formula & space group & case & method & remark & defect formation energy [eV] \\
\hline
hafnium zirconium titanium nitride (HfZrTiN3) & P3m1 & neutral vacant Zr site, 24-site supercell, all Δμ = 0 relative to the elemental phases & GGA-PBEsol & - & 3.1 \\
indium gallium sulfide (InGaS2) & R3m & neutral vacant S site (next to 3 In), 28-site supercell, all Δμ = 0 relative to the elemental phases & PBE+D3(BJ) & - & 1.9 \\
indium gallium nitride (InGa3N4) & P3m1 & neutral vacant N site (site 1 of 4), 32-site supercell, all Δμ = 0 relative to the elemental phases & LDA & doubtful: it includes the strain energy of another functional's geometry & 3.8 \\
gallium aluminum nitride (GaAl5N6) & Cm & neutral Al self-interstitial, 24-site supercell, all Δμ = 0 relative to the elemental phases & PET-OMat-S (machine-learned potential) & - & 6.8 \\
Ge2Si5 & R3m & neutral vacant Si site (site 1 of 10), 42-atom simulation cell, Ge-rich chemical potentials & GGA-PBE & doubtful: it includes the strain energy of another functional's geometry & 2.3 \\
Li6Cl5Br & P2/m & neutral Cl vacancy (site 2 of 3), 24-atom cell, from the pure elements & PBE+D3(BJ) & - & 5.1 \\
copper manganese antimonide (CuMnSb) & I-4m2 & neutral Mn-on-Sb antisite defect, 24-site supercell, all Δμ = 0 relative to the elemental phases & GGA-PBEsol & - & 2.1 \\
iridium cobalt nickel silicide (IrCoNiSi6) & Imm2 & neutral Co self-interstitial, 36-site supercell, all Δμ = 0 relative to the elemental phases & GGA-PBEsol & - & -0.2 \\
AgAlTe2 & R-3m & neutral Te vacancy, 28-atom cell, from the pure elements & PET-OMat-S (machine-learned potential) & - & 0.9 \\
Hf2ZrCN2 & P3m1 & neutral N vacancy (next to 6 Hf), 24-atom cell, from the pure elements & PET-OMat-S (machine-learned potential) & - & 3.6 \\
scheelite-type BaWO4 & I41/a & neutral Cu interstitial, 24-atom cell, from the pure elements & GGA-PBE & - & 3.8 \\
Si2GeN4 & P1 & neutral Ge self-interstitial, 28-site supercell, all Δμ = 0 relative to the elemental phases & WC & doubtful: it includes the strain energy of another functional's geometry & 4.2 \\